DFT results

Q: What does LAK + Boltzmann transport with a constant mean free path give for Zr2CS MAX phase (r2SCAN-optimized geometry) (remark: the same calculation in r2SCAN missed its lab check; so anisotropic that a polycrystal's value can lie far from the mean)?
A: The Hall carrier density at 295 K from the absolute value of the average Hall coefficient is 0.357 ×10²² cm⁻³ and the carrier Hall mobility normalised to a mean free path of 1 nm at 295 K is 6.02 cm2/V·s.

Q: What does PBEsol + Boltzmann transport with a constant mean free path give for Ti2CS MAX phase (r2SCAN-optimized geometry) (remark: the same calculation in r2SCAN missed its lab check)?
A: The Hall carrier density at 295 K from the absolute value of the average Hall coefficient is 0.385 ×10²² cm⁻³ and the carrier Hall mobility normalised to a mean free path of 1 nm at 295 K is 5.56 cm2/V·s.